| Compound | System | Method | Remark | log10 of the fractional coverage of physisorbed or chemisorbed intact molecules in equilibrium with the gas at 250 °C, not counting reactions |
|---|---|---|---|---|
| a-HfO2 with an OH site density of 6.7 sites/nm² | trichloro(cyclopentadienyl)hafnium adsorbed on a full inhibitor layer of aniline (bound by aniline + OH* → C6H6N* + H2O; 4.2 per nm²), lateral cell area 1.19 nm², under 10 Pa of gas | transition-state theory on ωB97M-V//r2SCAN+rVV10 | not checked against measurements; one patch of a glass that a learned potential made; with estimated vibrations | -8.1 |
| amorphous SiO2 with 4.1 OH per nm² | tris(methylcyclopentadienyl)yttrium adsorbed on a full inhibitor layer of (dimethylamino)trimethylsilane (bound by SiMe3(NMe2) + H* → SiC3H9* + C2H7N; 2.8 per nm²), 1.45 nm² cell, gas at 10 Pa | transition-state theory on r2SCAN+rVV10 | not checked against measurements; one patch of a glass that a learned potential made; the slab has a lower form; with estimated vibrations | -7.8 |
| clean TiN(100) | (1,3-cyclohexadiene)(p-cymene)ruthenium adsorbed on a full inhibitor layer of aniline (bound by aniline → C6H6N* + ½ H2; 4.5 per nm²), less one molecule per cell,, lateral cell area 1.78 nm², under 10 Pa of gas | transition-state theory on r2SCAN+rVV10 | not checked against measurements; its electronic state is in doubt; with estimated vibrations | -6.8 |
| pristine W(110) | dimethylbis(methylcyclopentadienyl)hafnium adsorbed on a full inhibitor layer of acetylacetone (enol) (bound by Hacac → C5H7O2* + ½ H2; 2.7 per nm²), less one molecule per cell,, lateral cell area 1.48 nm², under 10 Pa of gas | transition-state theory on r2SCAN+rVV10 | not checked against measurements; with estimated vibrations | 0.0 |
| pristine Cu(110) | tricarbonyl(trimethylenemethane)ruthenium adsorbed on a full inhibitor layer of (dimethylamino)trimethylsilane (bound by SiMe3(NMe2) → SiC5H14N* + ½ H2; 1.9 per nm²), less one molecule per cell,, lateral cell area 1.08 nm², under 10 Pa of gas | transition-state theory on optB88-vdW//r2SCAN+rVV10 | not checked against measurements; with estimated vibrations | -0.1 |
| pristine Ru(0001) | tricarbonyl(trimethylenemethane)ruthenium adsorbed on a full inhibitor layer of (tert-butyl)(dimethylamino)dimethylsilane (bound by SiMe2(tBu)(NMe2) → SiC8H20N* + ½ H2; 1.9 per nm²), lateral cell area 1.57 nm², under 10 Pa of gas | transition-state theory on rev-vdW-DF2//r2SCAN+rVV10 | not checked against measurements; it binds more strongly between the inhibitors; with estimated vibrations | -9.3 |